Formula, Space group, System, Theory, Remark, Configurational energy relative to the ordered Cm structure containing 61% unlike pairs [meV per atom]
InGaAs2, Cm, Cm order with 44% unlike pairs, r²SCAN, -, 10.82
Al2AsSb, Cm, -, r²SCAN, doubtful: it includes the strain energy of another functional's geometry, 14.27